{"compound": "SnNb2S2Se4", "space_group": "P3m1", "method": "rVV10", "remark": "without LO-TO splitting", "highest phonon wavenumber at q = 0 (without LO–TO splitting) [1/cm]": 329}
{"compound": "ReNbSeTe3", "space_group": "P3m1", "method": "MS2", "remark": "doubtful: it includes the strain energy of another functional's geometry", "enthalpy of formation [eV atom⁻¹]": -0.3}